When a Zn atom (bonded to 4 O at 1.92 to 1.96 Å) in amorphous oxide of Ga and Zn in the atomic ratio 2:1 (sample 5, generated by quenching, no defect introduced) is calculated with LAK on r²SCAN geometries (remark: such values missed their lab check; a learned potential made the glass), the nuclear quadrupole coupling constant C_Q of ⁶⁷Zn is -6.5 MHz.
We ran LAK on r²SCAN geometries on a Zn atom (bonded to 4 O; 3.83 Å from the defect) at interstitial H (charge -1; as a hydroxyl; nearest metals Zn at 2.5 Å, Zn at 2.6 Å, Zn at 2.7 Å, Zn at 2.8 Å and Zn at 2.9 Å) in amorphous oxide of In and Zn in the atomic ratio 1:2 (remark: such values missed their lab check; a learned potential made the glass; it may ionize in a larger cell; metals trap two of the electrons, and in HSE06 such forms are almost never as stable as charge +1; includes a lasting rearrangement of the glass) and found that its nuclear quadrupole coupling constant C_Q of ⁶⁷Zn is 16.2 MHz.
When a Zn atom (bonded to 4 O; to 3 O without the defect; 2.45 Å from the defect) at interstitial H (charge -1; as a hydroxyl; nearest metals Zn at 2.4 Å, Zn at 2.5 Å, Zn at 2.6 Å, Zn at 2.6 Å and Ga at 3.2 Å) in amorphous oxide of Ga and Zn in the atomic ratio 1:2 is calculated with HSE06 on r²SCAN geometries (remark: such values missed their lab check; a learned potential made the glass; metals trap two of the electrons, and in HSE06 such forms are almost never as stable as charge +1; includes a lasting rearrangement of the glass; the sign means little, as η is near 1), the nuclear quadrupole coupling constant C_Q of ⁶⁷Zn is 24.7 MHz.
We ran r2SCAN on a Zn atom (bonded to 4 O; 2.50 Å from the defect) at an O vacancy with one H 3.5 Å away (charge -1; as H on metal; the missing O was bonded to 1 In and 3 Zn; the metals nearest to the vacant site are Zn at 1.5 Å, Zn at 2.0 Å, Zn at 2.1 Å, In at 2.1 Å and In at 3.5 Å) in amorphous In-Zn oxide (In:Zn = 1:3) (remark: such values missed their lab check; a learned potential made the glass; it may ionize in a larger cell; metals trap two of the electrons, and in HSE06 such forms are almost never as stable as charge +1; the sign means little, as η is near 1) and found that its nuclear quadrupole coupling constant C_Q of ⁶⁷Zn is 19.7 MHz and its EFG tensor asymmetry is 0.91.
When a Zn atom (bonded to 5 O; 2.66 Å from the defect) at an O vacancy holding one H (charge +1; as H on metal; the missing O was bonded to 1 Ga and 3 Zn; nearest metals Zn at 1.6 Å, Ga at 2.3 Å, Zn at 2.5 Å, Ga at 3.0 Å and Zn at 3.2 Å) in amorphous mixed oxide of indium, gallium and zinc in the atomic proportions 1:3:6 is calculated with HSE06 on r²SCAN geometries (remark: such values missed their lab check; a learned potential made the glass), the nuclear quadrupole coupling constant C_Q of ⁶⁷Zn is 15.8 MHz.
We ran r2SCAN on a Zn atom (bonded to 4 O; 3.73 Å from the defect) at an O vacancy holding two H (charge 0; as two H on metals; the missing O was bonded to 4 Zn; nearest metals Zn at 1.6 Å, Zn at 2.1 Å, Zn at 2.1 Å, Zn at 2.7 Å and Zn at 3.5 Å) in amorphous oxide of Ga and Zn in the atomic ratio 1:5 (remark: such values missed their lab check; a learned potential made the glass; includes a lasting rearrangement of the glass; the sign means little, as η is near 1) and found that its nuclear quadrupole coupling constant C_Q of ⁶⁷Zn is -23.9 MHz and its EFG tensor asymmetry is 0.97.
We ran r2SCAN on a Zn atom (bonded to 5 O; 3.54 Å from the defect) at interstitial H (charge +1; as a hydroxyl; nearest metals Zn at 2.4 Å, In at 2.7 Å, In at 2.7 Å, In at 2.8 Å and Zn at 2.9 Å) in amorphous mixed oxide of indium, gallium and zinc in the atomic proportions 2:1:2 (remark: such values missed their lab check; a learned potential made the glass) and found that its nuclear quadrupole coupling constant C_Q of ⁶⁷Zn is 35.3 MHz and its EFG tensor asymmetry is 0.58.
When a Zn atom (bonded to 4 O; 2.82 Å from the defect) at interstitial H (charge -1; as a hydroxyl; nearest metals Ga at 2.3 Å, Zn at 2.5 Å, In at 2.6 Å, In at 2.8 Å and Zn at 2.8 Å) in amorphous In-Ga-Zn oxide (In:Ga:Zn = 3:1:2) is calculated with HSE06 on r²SCAN geometries (remark: such values missed their lab check; a learned potential made the glass; it may ionize in a larger cell; metals trap two of the electrons, and in HSE06 such forms are almost never as stable as charge +1), the nuclear quadrupole coupling constant C_Q of ⁶⁷Zn is 12.2 MHz.
When a Zn atom (neighbours O at 1.92, 2.00 and 2.12 Å; H at 1.63 Å; nearest metal Ga at 2.93 Å; 1.64 Å from the defect) at an O vacancy with one H 3.8 Å away (charge -1; as H on metal; the missing O was bonded to 1 In, 1 Ga and 2 Zn; the metals nearest to the vacant site are Zn at 1.6 Å, In at 1.6 Å, Zn at 2.1 Å, Zn at 2.4 Å and Ga at 2.9 Å) in amorphous mixed oxide of indium, gallium and zinc in the atomic proportions 1:1:4 is calculated with r2SCAN (remark: such values missed their lab check; a learned potential made the glass; it may ionize in a larger cell; metals trap two of the electrons, and in HSE06 such forms are almost never as stable as charge +1; the sign means little, as η is near 1), the nuclear quadrupole coupling constant C_Q of ⁶⁷Zn is 23.9 MHz and the EFG tensor asymmetry is 0.88.
We ran LAK on r²SCAN geometries on a Zn atom (bonded to 4 O; 3.40 Å from the defect) at an O vacancy with one H 2.1 Å away (charge -1; as H on metal; the missing O was bonded to 2 In, 1 Ga and 1 Zn; the metals nearest to the vacant site are In at 1.3 Å, In at 2.1 Å, Ga at 2.3 Å, Zn at 2.7 Å and Ga at 3.4 Å) in amorphous InGaZnO4 (cooled at 3 K/ps) (remark: such values missed their lab check; a learned potential made the glass; metals trap two of the electrons, and in HSE06 such forms are almost never as stable as charge +1) and found that its nuclear quadrupole coupling constant C_Q of ⁶⁷Zn is 22.4 MHz.
We ran LAK on r²SCAN geometries on a Zn atom (bonded to 4 O at 1.97 to 2.08 Å) in amorphous mixed oxide of indium, gallium and zinc in the atomic proportions 4:1:1 (sample 5, generated by quenching, no defect introduced) (remark: such values missed their lab check; a learned potential made the glass) and found that its nuclear quadrupole coupling constant C_Q of ⁶⁷Zn is -13.8 MHz.
When a Zn atom (bonded to 4 O; 3.90 Å from the defect) at interstitial H (charge -1; as a hydroxyl; nearest metals Ga at 2.4 Å, In at 2.7 Å, Ga at 2.8 Å, Ga at 3.0 Å and Ga at 3.0 Å) in amorphous In-Ga-Zn oxide (In:Ga:Zn = 3:2:1) is calculated with HSE06 on r²SCAN geometries (remark: such values missed their lab check; a learned potential made the glass; metals trap two of the electrons, and in HSE06 such forms are almost never as stable as charge +1), the nuclear quadrupole coupling constant C_Q of ⁶⁷Zn is -24.3 MHz.
We ran r2SCAN on a Zn atom (bonded to 4 O; 3.35 Å from the defect) at an O vacancy holding one H (charge -1; as H on metal; the missing O was bonded to 3 Ga; nearest metals Ga at 1.5 Å, Ga at 1.5 Å, Ga at 1.8 Å, Ga at 3.3 Å and Ga at 3.5 Å) in amorphous oxide of Ga and Zn in the atomic ratio 5:1 (remark: such values missed their lab check; a learned potential made the glass; metals trap two of the electrons) and found that its nuclear quadrupole coupling constant C_Q of ⁶⁷Zn is 13.2 MHz and its EFG tensor asymmetry is 0.65.
When a Zn atom (bonded to 5 O; to 4 O without the defect; 2.76 Å from the defect) at interstitial H (charge -1; as a hydroxyl; nearest metals Zn at 2.0 Å, Zn at 2.3 Å, Zn at 2.5 Å, Zn at 2.5 Å and Zn at 2.8 Å) in amorphous oxide of In and Zn in the atomic ratio 1:5 is calculated with HSE06 on r²SCAN geometries (remark: such values missed their lab check; a learned potential made the glass; it may ionize in a larger cell; metals trap two of the electrons, and in HSE06 such forms are almost never as stable as charge +1), the nuclear quadrupole coupling constant C_Q of ⁶⁷Zn is 17.1 MHz.
We ran r2SCAN on a Zn atom (neighbours O at 1.85, 1.96 and 2.04 Å; H at 1.65 Å; nearest metal Zn at 2.68 Å; 1.65 Å from the defect) at an O vacancy holding one H (charge +1; as H on metal; the missing O was bonded to 1 In, 1 Ga and 2 Zn; nearest metals Zn at 1.9 Å, Zn at 2.0 Å, Ga at 2.1 Å, In at 2.4 Å and In at 3.3 Å) in amorphous In-Ga-Zn oxide (In:Ga:Zn = 2:3:1) (remark: such values missed their lab check; a learned potential made the glass) and found that its nuclear quadrupole coupling constant C_Q of ⁶⁷Zn is -23.7 MHz and its EFG tensor asymmetry is 0.64.
When a Zn atom (bonded to 4 O; 3.85 Å from the defect) at an O vacancy holding one H (charge +1; as H on metal; the missing O was bonded to 2 In and 1 Ga; nearest metals Ga at 1.9 Å, In at 2.3 Å, In at 2.3 Å, Zn at 3.0 Å and In at 3.7 Å) in amorphous In-Ga-Zn oxide (In:Ga:Zn = 1:2:1) is calculated with r2SCAN (remark: such values missed their lab check; a learned potential made the glass), the nuclear quadrupole coupling constant C_Q of ⁶⁷Zn is 18.0 MHz and the EFG tensor asymmetry is 0.77.
When a Zn atom (bonded to 5 O at 2.00 to 2.07 Å) in amorphous mixed oxide of indium, gallium and zinc in the atomic proportions 10:1:1 (sample 5, generated by quenching, no defect introduced) is calculated with r²SCAN with semicore states (remark: such values missed their lab check; a learned potential made the glass), the nuclear quadrupole coupling constant C_Q of ⁶⁷Zn is 13.5 MHz.
When a Zn atom (bonded to 5 O; to 4 O without the defect; 3.53 Å from the defect) at an O vacancy holding one H (charge +1; as H on metal; the missing O was bonded to 2 Ga and 1 Zn; nearest metals Ga at 1.8 Å, Zn at 2.0 Å, Ga at 2.8 Å, Zn at 3.3 Å and Ga at 3.5 Å) in amorphous mixed oxide of indium, gallium and zinc in the atomic proportions 1:3:2 is calculated with r2SCAN (remark: such values missed their lab check; a learned potential made the glass; includes a lasting rearrangement of the glass), the nuclear quadrupole coupling constant C_Q of ⁶⁷Zn is -17.2 MHz and the EFG tensor asymmetry is 0.36.
We ran r2SCAN on a Zn atom (bonded to 5 O; to 4 O without the defect; 2.77 Å from the defect) at interstitial H (charge -1; as a hydroxyl; nearest metals Zn at 2.4 Å, Zn at 2.5 Å, Zn at 2.6 Å, Zn at 2.8 Å and In at 3.3 Å) in amorphous oxide of In and Zn in the atomic ratio 1:1 (remark: such values missed their lab check; a learned potential made the glass; it may ionize in a larger cell; metals trap two of the electrons, and in HSE06 such forms are almost never as stable as charge +1) and found that its nuclear quadrupole coupling constant C_Q of ⁶⁷Zn is -23.3 MHz and its EFG tensor asymmetry is 0.80.
When a Zn atom (bonded to 4 O; 3.60 Å from the defect) at interstitial H (charge +1; as a hydroxyl; nearest metals In at 2.4 Å, Zn at 2.5 Å, In at 2.6 Å, In at 2.7 Å and In at 3.0 Å) in amorphous mixed oxide of indium, gallium and zinc in the atomic proportions 5:1:6 is calculated with HSE06 on r²SCAN geometries (remark: such values missed their lab check; a learned potential made the glass), the nuclear quadrupole coupling constant C_Q of ⁶⁷Zn is -23.7 MHz.
We ran LAK on r²SCAN geometries on a Zn atom (bonded to 4 O; 3.64 Å from the defect) at an O vacancy (charge 0; the missing O was bonded to 1 Ga and 2 Zn; nearest metals Zn at 1.6 Å, Ga at 1.6 Å, Zn at 2.1 Å, Zn at 3.3 Å and Ga at 3.3 Å) in amorphous In-Ga-Zn oxide (In:Ga:Zn = 1:1:2) (remark: such values missed their lab check; a learned potential made the glass; includes a lasting rearrangement of the glass) and found that its nuclear quadrupole coupling constant C_Q of ⁶⁷Zn is 46.5 MHz.
We ran LAK on r²SCAN geometries on a Zn atom (bonded to 4 O; 2.73 Å from the defect) at interstitial H (charge -1; as H on metal; nearest metals Zn at 1.6 Å, Zn at 2.2 Å, Zn at 2.7 Å, In at 2.8 Å and Zn at 3.0 Å) in amorphous oxide of In and Zn in the atomic ratio 2:1 (remark: such values missed their lab check; a learned potential made the glass; usually not the lowest form at this charge; includes a lasting rearrangement of the glass) and found that its nuclear quadrupole coupling constant C_Q of ⁶⁷Zn is 22.1 MHz.
We ran r2SCAN on a Zn atom (bonded to 4 O; 2.89 Å from the defect) at an O vacancy with one H 3.4 Å away (charge -1; as H on metal; the missing O was bonded to 1 In, 1 Ga and 2 Zn; the metals nearest to the vacant site are In at 1.4 Å, In at 2.1 Å, In at 2.1 Å, Zn at 3.0 Å and Ga at 3.4 Å) in amorphous mixed oxide of indium, gallium and zinc in the atomic proportions 4:2:3 (remark: such values missed their lab check; a learned potential made the glass; metals trap two of the electrons, and in HSE06 such forms are almost never as stable as charge +1) and found that its nuclear quadrupole coupling constant C_Q of ⁶⁷Zn is 36.9 MHz and its EFG tensor asymmetry is 0.35.
When a Zn atom (bonded to 4 O; 3.19 Å from the defect) at interstitial H (charge -1; as a hydroxyl; nearest metals Ga at 2.3 Å, In at 2.7 Å, Zn at 2.7 Å, In at 2.9 Å and In at 3.0 Å) in amorphous mixed oxide of indium, gallium and zinc in the atomic proportions 2:1:3 is calculated with LAK on r²SCAN geometries (remark: such values missed their lab check; a learned potential made the glass; the structure isn't a minimum in HSE06; it may ionize in a larger cell; metals trap two of the electrons, and in HSE06 such forms are almost never as stable as charge +1), the nuclear quadrupole coupling constant C_Q of ⁶⁷Zn is 22.9 MHz.
When a Zn atom (bonded to 4 O; 2.73 Å from the defect) at an O vacancy (charge 0; the missing O was bonded to 2 Ga; nearest metals Ga at 1.7 Å, Ga at 1.7 Å, Zn at 2.7 Å, Ga at 2.9 Å and Zn at 3.1 Å) in amorphous mixed oxide of indium, gallium and zinc in the atomic proportions 1:4:1 is calculated with HSE06 on r²SCAN geometries (remark: such values missed their lab check; a learned potential made the glass), the nuclear quadrupole coupling constant C_Q of ⁶⁷Zn is -22.0 MHz.
When a Zn atom (bonded to 5 O; to 4 O without the defect; 2.60 Å from the defect) at an O vacancy (charge +2; the missing O was bonded to 2 In and 1 Zn; nearest metals Zn at 2.1 Å, In at 2.5 Å, In at 2.5 Å, Zn at 2.6 Å and In at 3.4 Å) in amorphous oxide of In and Zn in the atomic ratio 5:1 is calculated with LAK on r²SCAN geometries (remark: such values missed their lab check; a learned potential made the glass), the nuclear quadrupole coupling constant C_Q of ⁶⁷Zn is -16.3 MHz.
When a Zn atom (bonded to 5 O at 1.93 to 2.26 Å) in amorphous In-Ga-Zn oxide (In:Ga:Zn = 2:1:1) (defect-free, quenched sample 8) is calculated with LAK on r²SCAN geometries (remark: such values missed their lab check; a learned potential made the glass), the nuclear quadrupole coupling constant C_Q of ⁶⁷Zn is 30.3 MHz.